Simulation summary

According to HSE06+D3, CuGa<sub>3</sub>As<sub>2</sub>Se<sub>2</sub> (P-4m2, tetragonal) has a cell volume per atom of 21.6 Å3/atom. At the r2SCAN+rVV10 level, Hg<sub>2</sub>GeSiAs<sub>4</sub> (I-4, tetragonal) shows a D<sub>calc</sub> of 6.81 g/cc, an energy relative to competing phases of 43 meV per atom and an atomization energy per atom of 2.84 eV per atom. According to DFT-r2SCAN, La3PtSi3 (Imm2) has a D<sub>calc</sub> of 6.74 g/cc, an energy relative to competing phases of 37 meV per atom, an atomization energy per atom of 5.47 eV per atom and a total DOS at the Fermi energy of 0.58 per eV per atom. According to DD-r2SCANH with spin-orbit coupling, MgHgS2 (P-4m2) has a minimum direct energy gap less the fundamental gap with the dielectric-dependent hybrid DD-r²SCANH of 0.00 eV. At the DFT-r2SCAN level, yttrium rhenium oxide (Y<sub>5</sub>Re<sub>2</sub>O<sub>12</sub>) (C2/m, monoclinic) shows an enthalpy of formation of -3.18 eV per atom. According to DFT-r2SCAN, titanium indium carbide (Ti<sub>3</sub>InC<sub>4</sub>) (Pm-3m, cubic) has a calculated band-gap energy of 0.00 eV. According to DFT-r2SCAN, the (001) facet of strontium magnesium oxide (SrMg<sub>2</sub>O<sub>3</sub>) (Immm, orthorhombic) has a surface energy σ of 1.17 J m⁻². According to DFT-PBEsol, Be8SnSi8Sb15 (C2) has a G-modulus of 35 GPa and a modulus of elasticity in tension of 88 GPa.